We ran r2SCAN on Fe4Co4SiGe3 (space group No. 6) and found that its formation energy is -0.08 eV per atom.

We ran PET-OMat-S (machine-learned potential) on YRhAu2 (space group No. 139) and found that its formation energy is -0.67 eV per atom.

We ran LDA on Ti4IrAu (space group No. 123) (remark: doubtful: it includes the strain energy of another functional's geometry) and found that its formation energy is -0.54 eV per atom.

When InGa5TeSe2S3 (space group No. 8) is calculated with r2SCAN+rVV10 (remark: doubtful: it includes the strain energy of another functional's geometry), the formation energy is -0.66 eV per atom.

We ran HSE06 on BaTaNO2 (space group No. 74) and found that its formation energy is -2.50 eV per atom.

When Ta8B3P (space group No. 89) is calculated with r2SCAN, the formation energy is -0.63 eV per atom.

We ran MACE-MPA-0 (machine-learned potential) on Nb2VS6 (space group No. 162) (remark: doubtful: it includes the strain energy of another functional's geometry) and found that its formation energy is -0.92 eV per atom.

We ran MACE-MPA-0+D3(BJ) (machine-learned potential) on BaSrHfSe4 (space group No. 6) and found that its formation energy is -1.71 eV per atom.

When As9Se2S4 (space group No. 2) is calculated with HSE06+D3(BJ) (remark: doubtful: it includes the strain energy of another functional's geometry), the formation energy is 0.02 eV per atom.

When CaMnSb2 (space group No. 129) is calculated with TM (remark: not the ground state; doubtful: it includes the strain energy of another functional's geometry), the formation energy is -0.46 eV per atom.

We ran PET-OMat-S (machine-learned potential) on Hf5Sn3B4N4 (space group Cm) and found that its formation energy is -0.66 eV per atom.

We ran vdW-DF3-opt1 on Cs4Ga2H8ClF (space group No. 139) and found that its formation energy is -0.60 eV per atom.

We ran PET-OMat-S+D3(BJ) (machine-learned potential) on Be6SeS5 (space group No. 157) and found that its formation energy is -0.97 eV per atom.

When C14 Laves phase ScTc2 (space group P63/mmc) is calculated with GAM (remark: doubtful: it includes the strain energy of another functional's geometry), the formation energy is -0.08 eV per atom.

We ran r2SCAN on Tl5Br4I (space group No. 139) and found that its formation energy is -1.02 eV per atom.

When CdSnSeTe (space group No. 160) is calculated with rev-vdW-DF2, the formation energy is -0.21 eV per atom.

We ran r2SCAN+SOC on Y2AgSe (space group No. 63) (remark: doubtful: it includes the strain energy of another functional's geometry) and found that its formation energy is -1.20 eV per atom.

When Ca2Cu3 (space group No. 164) is calculated with PBEsol, the formation energy is -0.06 eV per atom.

We ran r2SCAN on GaAl4P2As3 (space group No. 119) and found that its formation energy is -0.63 eV per atom.

When Ni3Cu2Ga (space group No. 65) is calculated with MACE-MPA-0 (machine-learned potential), the formation energy is -0.16 eV per atom.

When a sheet of Zr2VTe6 (space group C2/m) (1 layer) is calculated with r2SCAN+rVV10 (remark: doubtful: it includes the strain energy of another functional's geometry), the formation energy is -0.74 eV per atom.

We ran rVV10 on SnPtO4 (space group No. 12) and found that its formation energy is -1.13 eV per atom.

We ran PBEsol on TiAu8 (space group No. 139) and found that its formation energy is -0.12 eV per atom.

We ran TM on CaWF6 (space group No. 225) (remark: doubtful: it includes the strain energy of another functional's geometry) and found that its formation energy is -2.82 eV per atom.

When MgLaPdSi2 (space group No. 119) is calculated with LDA (remark: doubtful: it includes the strain energy of another functional's geometry), the formation energy is -0.79 eV per atom.

When Hg3Mg6SeS5Te3 (space group No. 157) is calculated with HSE06, the formation energy is -0.99 eV per atom.

When MgCdZn2TeSe3 (space group No. 6) is calculated with PBEsol, the formation energy is -0.65 eV per atom.

We ran LDA on NbRhAu (space group No. 107) (remark: doubtful: it includes the strain energy of another functional's geometry) and found that its formation energy is -0.31 eV per atom.

When Zr2TiN2 (space group C2/m) is calculated with mBEEF (remark: doubtful: it includes the strain energy of another functional's geometry), the formation energy is -1.57 eV per atom.

When CsRbK4O2Cl2 (space group No. 83) is calculated with r2SCAN-L, the formation energy is -1.49 eV per atom.

We ran MS2 on Ge3Te4 (space group C2/m) (remark: doubtful: it includes the strain energy of another functional's geometry) and found that its formation energy is -0.03 eV per atom.

When Ba3Sc2ZrO9 (space group No. 164) is calculated with MACE-MPA-0 (machine-learned potential), the formation energy is -3.08 eV per atom.